First-principles data

La2Zr3Si4 (P21/c); r2SCAN meta-GGA; net magnetic moment 0.06 μB per atom
KLiU$_{2}$S$_{4}$ (Cmcm); r2SCAN meta-GGA; net magnetic moment 0.75 μB per atom
Rb$_{3}$CaAs$_{2}$O$_{6}$ (P$\bar{3}$m1); r2SCAN meta-GGA; net magnetic moment 0.08 μB per atom
CeNpAsO (P2$_{1}$); r2SCAN+rVV10; net magnetic moment 1.47 μB per atom
CuCoHfS$_{4}$ (Imma); r2SCAN meta-GGA; net magnetic moment 0.00 μB per atom
CsAgNpBr$_{5}$ (C2/c); r2SCAN+U; net magnetic moment 0.00 μB per atom
AgCrTiS$_{4}$ (P2/m); r2SCAN meta-GGA; net magnetic moment 0.00 μB per atom
MgMnPtO$_{6}$ (P$\bar{3}$1c); r2SCAN meta-GGA; net magnetic moment 0.11 μB per atom
Rb$_{3}$MnCl$_{6}$ (P2$_{1}$/c); r2SCAN+U+rVV10; net magnetic moment 0.40 μB per atom
graftonite iron(II) phosphate; r2SCAN+U; net magnetic moment 0.00 μB per atom
Sc3Hf2Co2 (C2/m); r2SCAN meta-GGA; net magnetic moment 0.00 μB per atom
AmB2O4Cl (P-1); r2SCAN meta-GGA; net magnetic moment 0.75 μB per atom
TlNiInBr$_{6}$ (P312); r2SCAN+U+rVV10; net magnetic moment 0.00 μB per atom
LiTlInCl$_{6}$ (P312); r2SCAN+rVV10; net magnetic moment 0.00 μB per atom
Y2FeSi2 (Immm); r2SCAN meta-GGA; net magnetic moment 0.00 μB per atom
Ac2Rh (R-3m); r2SCAN+rVV10; net magnetic moment 0.10 μB per atom